Computed values

ordered Ta₁.₅Nb₁.₅Te [R32], 1 + 1 superlattice | PET-MAD-S 1.6 (machine-learned potential) | energy of formation: -0.09 eV per atom